Sr2Pt3AuGa4 in P-4m2, (100) surface, ending in SrPt2Ga2 over SrPtAuGa2 and, on the other side, ending in SrPtAuGa2 over SrPt2Ga2; DFT-r2SCAN; mean specific surface energy 0.93 J/m²; mean direction-averaged surface stress (tensile positive) 0.9 N/m
ErIrGe2 in Immm, (001) surface, ending in 2 Er over 2 Ge and, on the other side, ending in 2 Ge over 2 Ir; DFT-r2SCAN; mean specific surface energy 1.36 J/m²; mean direction-averaged surface stress (tensile positive) -0.1 N/m
CaBiO3 in P21/c, (001) surface, ending in O over O and 2 Bi and, on the other side, ending in CaO over CaO; DFT-r2SCAN; mean specific surface energy 0.83 J/m²; lowest empty surface level below the bottom of the conduction band 0.60 eV; mean direction-averaged surface stress (tensile positive) 0.3 N/m
CrCuHfS₄(001) in Imma, Cu termination above Cr₂S₄ and, on the other side, Hf₂S₄ termination above Cu; DFT-r2SCAN; mean specific surface energy 0.67 J/m²; energy of filled surface states above the top of the valence band 0.21 eV; mean direction-averaged surface stress (tensile positive) 0.2 N/m
GeP₄SnZn₂(001) in I4̄, half a layer of ZnSn termination above 2 P; DFT-r2SCAN; mean specific surface energy 1.02 J/m²; lowest empty surface level below the bottom of the conduction band 0.47 eV; mean direction-averaged surface stress (tensile positive) 1.9 N/m
LiGaGe in P63mc, (10-11) surface, ending in half a plane of Li over Ga; DFT-r2SCAN; mean specific surface energy 0.89 J/m²; mean direction-averaged surface stress (tensile positive) 1.1 N/m
CmPt2 in Fd-3m, (311) surface, ending in Pt over Cm and, on the other side, ending in Cm over 3 Pt; DFT-r2SCAN; mean specific surface energy 1.64 J/m²; mean direction-averaged surface stress (tensile positive) 1.7 N/m
Ag₂Al₇Ca₂Sr(101̄1) in R3̄m, Ca termination above Al and, on the other side, Ag termination above 2 Al; DFT-r2SCAN; mean specific surface energy 0.98 J/m²; mean direction-averaged surface stress (tensile positive) 1.0 N/m
CaGePRu₂(001) in I4mm, half a layer of Ca termination above P and, on the other side, half a layer of Ca termination above Ge; DFT-r2SCAN; mean specific surface energy 0.96 J/m²; mean direction-averaged surface stress (tensile positive) 0.1 N/m
Ba2CoF6 in I4/mmm, (001) surface, ending in F over Ba and, on the other side, ending in CoF2 over F; r2SCAN+U; mean specific surface energy 0.68 J/m²; lowest empty surface level below the bottom of the conduction band 0.80 eV; mean direction-averaged surface stress (tensile positive) 1.7 N/m
CeInPt₄(111) in F4̄3m, 3 Pt termination above In and, on the other side, Ce termination above Pt; DFT-r2SCAN; mean specific surface energy 1.47 J/m²; mean direction-averaged surface stress (tensile positive) 1.1 N/m
Br₅C₂La₄(013) in Immm, Br (out of LaBr₂) termination above La (out of La₂Br), LaBr (out of LaBr₂) and C and, on the other side, Br (out of LaBr₂) termination above LaBr (out of La₂Br), LaBr (out of LaBr₂) and C; r2SCAN+rVV10; mean specific surface energy 0.43 J/m²; mean direction-averaged surface stress (tensile positive) 0.0 N/m
Al₂GaIr₂NiZr₃(010) in Amm2, half a layer of Al termination above Ir and, on the other side, half a layer of Al termination above ZrNiGa; DFT-r2SCAN; mean specific surface energy 2.13 J/m²; mean direction-averaged surface stress (tensile positive) 1.3 N/m
HfN₄Y₃(010) in Cmmm, N termination above 2 Y and, on the other side, YHfN₂ termination above N; DFT-r2SCAN; mean specific surface energy 1.27 J/m²; mean direction-averaged surface stress (tensile positive) 2.6 N/m
Ta3Te4 in C2/m, (60-1) surface, ending in Ta over half a plane of Te, Ta, half a plane of Te and Ta and, on the other side, ending in half a plane of Te over Ta, half a plane of Te and 2 Te; DFT-r2SCAN; mean specific surface energy 0.38 J/m²; mean direction-averaged surface stress (tensile positive) 0.0 N/m
B2 GaRu(100) in Pm3̄m, Ga termination above Ru and, on the other side, Ru termination above Ga; DFT-r2SCAN; mean specific surface energy 2.50 J/m²; mean direction-averaged surface stress (tensile positive) -0.7 N/m
As₄Ga₄HgS(0001) in R3m, half a layer of Hg termination above As and, on the other side, half a layer of Hg termination above S; DFT-r2SCAN; mean specific surface energy 0.79 J/m²; mean direction-averaged surface stress (tensile positive) 0.5 N/m
Al₂₃V₄(0001) in P6₃/mmc, 3 Al termination above V and, on the other side, 4 Al termination above 3 Al; DFT-r2SCAN; mean specific surface energy 1.31 J/m²; mean direction-averaged surface stress (tensile positive) 2.7 N/m
Al₅Rh₄Ru(100) in P4/mmm, Al (out of 5 Al) termination above RuRh₄ and, on the other side, 4 Al (out of 5 Al) termination above RuRh₄; DFT-r2SCAN; mean specific surface energy 2.85 J/m²; mean direction-averaged surface stress (tensile positive) 1.7 N/m
AgMg₂Sn(100) in P4/mmm, 2 Mg termination above AgSn and, on the other side, AgSn termination above 2 Mg; DFT-r2SCAN; mean specific surface energy 0.82 J/m²; mean direction-averaged surface stress (tensile positive) 0.8 N/m
La5Bi2O12 in C2/m, (100) surface, ending in 2 O over 2 O and 2 La and, on the other side, ending in LaBi2O4 over 2 O; DFT-r2SCAN; mean specific surface energy 0.90 J/m²; mean direction-averaged surface stress (tensile positive) 1.3 N/m
Ag3Hg2In3Te8 in P-4, (102) surface, ending in AgHgIn2Te4 over Ag2HgInTe4 and, on the other side, ending in Ag2HgInTe4 over AgHgIn2Te4; r2SCAN+rVV10; mean specific surface energy 0.40 J/m²; mean direction-averaged surface stress (tensile positive) 0.4 N/m
DyMgIn in P-62m, (10-10) surface, ending in Mg over In and, on the other side, ending in DyMgIn over Mg; DFT-r2SCAN; mean specific surface energy 1.25 J/m²; mean direction-averaged surface stress (tensile positive) 0.6 N/m
AlCMn₂(101̄1) in P6₃/mmc, Mn termination above C and, on the other side, Al termination above Mn and C; DFT-r2SCAN; mean specific surface energy 1.82 J/m²; mean direction-averaged surface stress (tensile positive) 1.2 N/m